According to r2SCAN, magnesium zinc oxide (MgZn3O4) in #8 has a root-mean-square displacement of Mg along one axis at 298 K of 0.081 Å, a root-mean-square displacement of Zn along one axis at 298 K of 0.085 Å and a root-mean-square displacement of O along one axis at 298 K of 0.083 Å.
According to r²SCAN+SOC, n-type carriers in gallium arsenide (GaAs) in #136 (remark: The undoped crystal's own electrons and holes change the coefficient by 10 μV/K or more up to 10¹⁸ per cm³ at 900 K, and the second set's often at heavier doping and lower temperature too. Those values hang on the gap, and on giving electrons and holes the same relaxation time. r2SCAN usually makes a gap too narrow. HSE06 gives these bands a gap of 1.24 eV) has a 600 K Seebeck coefficient when doped to 1e+18 carriers per cubic centimeter of -470 μV/K, a 600 K Seebeck coefficient when doped to 1e+19 carriers per cubic centimeter of -276 μV/K and a 600 K Seebeck coefficient when doped to 1e+20 carriers per cubic centimeter of -118 μV/K.
According to r2SCAN, the XPS Y 3d signal of yttrium bismuth oxide (Y2BiO2) in #139 (reference: yttrium, in space group 194) has a binding energy relative to the Fermi level of 156.98 eV, a core-level binding energy shift of 1.18 eV, a core-level shift in the initial-state approximation of -0.13 eV and a core-level shift due to final-state effects of 1.31 eV.
At the r2SCAN level, MgZrTeO6 in #163 shows a phonon cutoff frequency of 739 cm⁻¹, a highest LO phonon frequency at Γ of 739 cm⁻¹, an arithmetic mean of the phonon frequencies of 386 cm⁻¹, a first-moment Debye temperature of 741 K, a width of the largest phonon bandgap of 26 cm⁻¹ and a zero-point vibrational energy of 71.8 meV per atom.
According to r²SCAN+SOC, holes in Cu3PSe4 in Pmn21 (remark: The undoped crystal's own electrons and holes change the coefficient by 10 μV/K or more up to 10¹⁹ per cm³ at 600 K and up to 10²⁰ at 900 K, and the second set's often at heavier doping and lower temperature too. Those values, of which some even have their sign reversed, hang on the gap, and on giving electrons and holes the same relaxation time. r2SCAN usually makes a gap too narrow. HSE06 gives these bands a gap of 1.02 eV) has a 300 K Seebeck coefficient when doped to 1e+18 carriers per cubic centimeter of 438 μV/K, a 300 K Seebeck coefficient when doped to 1e+19 carriers per cubic centimeter of 251 μV/K, a 300 K Seebeck coefficient when doped to 1e+20 carriers per cubic centimeter of 122 μV/K and a 300 K Seebeck coefficient when doped to 1e+21 carriers per cubic centimeter of 54 μV/K.
According to HSE06, the XPS V 2p3/2 signal of beta-Cu2V2O7 has an EB measured from E_VBM of 514.00 eV.
At the r2SCAN level, GaF3 in Cmcm shows an average phonon frequency of the Ga atoms of 263 cm⁻¹ and an average phonon frequency of the F atoms of 330 cm⁻¹.
At the r²SCAN+U level, MnCrGeO6 in P42nm (at 600 K) shows a 50% quantile of the κL-weighted phonon frequency distribution for a 100 nm grain size of 143 cm⁻¹ and a 90% quantile of the κL-weighted phonon frequency distribution for a 100 nm grain size of 321 cm⁻¹.